## first saddle point along the reaction coordinate for Zr–O cleavage by HF2⁻ in water (ZrO2 modeled as a Zr(OH)F2-OZr(OH)3 cluster), 3 further explicit waters, etchant at 1 mol/L, a path on which the metal first binds the new group; at this point: Zr-F forms and H transfer
B3LYP-D4/C-PCM results
d(Zr–O) for the bond to the leaving group: 2.167 Å
imaginary frequency magnitude: 68 cm-1
bond-forming Zr–F distance: 3.171 Å
bond angle between the attacking and departing groups: 69 degrees

## second transition state in the aqueous cleavage of the Zr-O bond of Zr(OH)3-OZr(OH)3 (a cluster model of ZrO2) by HF2⁻ with NH4⁺, 3 further explicit waters, etchant at 1 mol/L, its parts already together, a path on which the metal first binds the new group; at this point: Zr-F forms and Zr-O breaks
B3LYP-D4/C-PCM results
d(Zr–O) for the bond to the leaving group: 1.952 Å
imaginary frequency magnitude: 99 cm-1
bond-forming Zr–F distance: 2.825 Å
bond angle between the attacking and departing groups: 73 degrees